Simulation summary

Formula  Case  Theory  Remark  Shortest bond length between an N atom of the adsorbate and an Si atom of the surface [Å]
Ta(NtBu)(NEt2)3 adsorbed on bare NiSi(010), in the setting Pnma, whose b is the shortest axis  molecular adsorption, coverage 0.44 nm⁻²  vdW-DF2  the slab relaxes otherwise than in r2SCAN+rVV10; the thin slab distorts; the surface is metastable, as it has a lower form  2.13